At the HSE06 level, HfTa2NbC4 (space group Pmm2) shows an electronic DOS in a window of about ±0.4 eV centered on the Fermi energy of 0.272 states/eV per atom.